PBEsol predicts that Ca$_{2}$PbO$_{4}$ (dicalcium lead tetraoxide) (Pbam) has a heat of formation of -2.26 eV per atom.
r2SCAN+SOC gives a substitutional Pb impurity at the Ag site in ScAgSn (P$\bar{6}$2m) (16.7% Pb) a DOS within ~0.4 eV of E$_{F}$ of 0.505 states/eV per atom.
rev-vdW-DF2 predicts that the (001) facet of LaNbO$_{4}$ (lanthanum orthoniobate) (I4$_{1}$/a) (11.7 Å film) has an E$_{vac}$ − E$_{VBM}$ of 7.09 eV.
PBEsol gives the (11-20) surface of ferroelectric LiNbO3 (R3c) (10.3 Å film) an E$_{vac}$ − E$_{VBM}$ of 6.98 eV.
r²SCAN gives the (010) facet of LiCoF$_{4}$ (P2$_{1}$/c) (4.8 Å film) (remark: not the ground state) a conduction band minimum below the vacuum level of 7.08 eV.
PBE gives the (11$\bar{2}$0) facet of FePd (iron palladium) (R$\bar{3}$m) (9.5 Å film) (remark: doubtful: differences from other cells or methods may come from unequal k-meshes, smearings or other settings) a max. atomic spin moment m$_{s}$ of 3.031 Bohr magnetons.
HSE06+D3(BJ)-ATM predicts that YAlO3 (Imma) has a computed maximum bandgap in the neighbourhood of the Fermi energy of 6.017 eV and a computed energy separation between the highest filled and lowest empty states of 6.017 eV.
PET-OMat-S (machine-learned potential) gives a substitutional Zn impurity at the Cd site in sphalerite-type cadmium(II) selenide (1 in 16) an energy of substitution of -0.10 eV.
LDA predicts that AuCu3-type ScIn$_{3}$ (Pm$\bar{3}$m) has a DOS within ~0.2 eV of E$_{F}$ of 0.490 states/eV per atom.
PBEsol gives the (110) facet of L21 CrFe$_{2}$Al (5.9 Å film) (remark: doubtful) a DOS within ~0.2 eV of E$_{F}$ of 1.077 states/eV per atom, a spin polarisation in the vicinity of the Fermi level of -36.64 % and a max. atomic spin moment m$_{s}$ of 1.740 Bohr magnetons.
PBEsol gives CsGeI$_{3}$ (cesium triiodogermanate) (R3m) a hole effective mass (harmonic mean over directions) of 0.086 m_e.
LDA predicts that the (110) facet of B2 HfRu (9.1 Å film) has a DOS within ~0.2 eV of E$_{F}$ of 0.618 states/eV per atom.